{"formula": "ZrTiAg", "sg": "P4/nmm", "case": "(001) surface, 9.3 Å film", "xc": "TM", "work function φ [eV]": 4.26}
{"formula": "RhPd", "case": "(11-20)-oriented film, about 10 Å thick", "xc": "PBEsol", "work function φ [eV]": 4.91}
{"formula": "FeCo3Ga2", "sg": "P4/mmm", "case": "(110) surface, 4.0 Å film", "xc": "HSE06", "remark": "doubtful", "work function φ [eV]": 4.68}
{"formula": "cubic YScAgCu (110) surface", "sg": "F-43m, no. 216", "case": "7.2 Å film", "xc": "LDA", "work function φ [eV]": 3.00}
{"formula": "ScHfNi", "case": "(001)-oriented film, about 8 Å thick (on the ordered crystal's own axes), with Lu for the outermost Sc", "xc": "PBEsol", "work function φ [eV]": 3.04}
{"formula": "tetragonal YTaGe (100) surface", "sg": "P4/nmm, no. 129", "case": "4.0 Å film", "xc": "HSE06", "work function φ [eV]": 3.32}
{"formula": "AgIn", "sg": "P6/mmm", "case": "(10-10) surface, 18.1 Å film", "xc": "PBEsol", "work function φ [eV]": 4.13}
{"formula": "orthorhombic Fe11Si (010) surface", "sg": "Cmmm, no. 65", "case": "17.7 Å film", "xc": "PBEsol", "work function φ [eV]": 5.17}
{"formula": "tetragonal Au4Si (110) surface", "sg": "I-42m, no. 121", "case": "4.0 Å film", "xc": "PBEsol", "remark": "doubtful", "work function φ [eV]": 4.79}
{"formula": "trigonal NbWSi2C4 (11-20) surface", "sg": "P3m1, no. 156", "case": "4.7 Å film", "xc": "r2SCAN+SOC", "work function φ [eV]": 4.33}
{"formula": "HfTiMnRh", "case": "(110) film, about 9 Å thick", "xc": "r2SCAN", "remark": "doubtful", "work function φ [eV]": 4.16}
{"formula": "Ir8Cu", "sg": "I4/mmm", "case": "(100) surface, 8.1 Å film", "xc": "HSE06", "work function φ [eV]": 4.62}
{"formula": "VWFe2", "case": "(110)-oriented film, about 8 Å thick", "xc": "WC", "work function φ [eV]": 4.47}
{"formula": "TiNiSi2", "sg": "P4/nmm", "case": "(101) surface, 9.8 Å film", "xc": "r2SCAN+rVV10", "work function φ [eV]": 4.95}
{"formula": "Rh2In2Sn", "sg": "P4/mbm", "case": "(100) surface, 10.6 Å film", "xc": "r2SCAN", "work function φ [eV]": 4.46}
{"formula": "orthorhombic AgAsS (001) surface", "sg": "Pnma, no. 62", "case": "5.9 Å film", "xc": "PBEsol", "remark": "doubtful", "work function φ [eV]": 4.60}